Within PBE+D3(BJ), Al₄N₃P (space group P6̄m2) is found to have a volume of 17.2 Å³/atom. Within PBE+D3(BJ), As₂CO₅ (space group Imm2) is found to have a volume of 11.6 Å³/atom. In₆As₅N (space group P31m) (-1.2% biaxial strain in the (0001) plane) was studied in PET-OMat-S+D3(BJ) (machine-learned potential), where its volume equals 25.5 Å³/atom. HfZrC₂ (space group R3̄m) (at 2.5 GPa) was studied in SevenNet-l3i5 (machine-learned potential), where its volume equals 12.8 Å³/atom. GaB₄N₃P₂ (space group R3m) was studied in PET-OMAD-S (machine-learned potential), where its volume equals 9.2 Å³/atom. YFeBC (space group P4mm) was studied in DFT-PBEsol, where its volume equals 11.9 Å³/atom. GeSn₂ZnO₄ (space group P4mm) was studied in rev-vdW-DF2, where its volume equals 16.8 Å³/atom. Within PBE+U, Ag₂V₉O₁₉ (space group C2/m) is found to have a volume of 12.0 Å³/atom.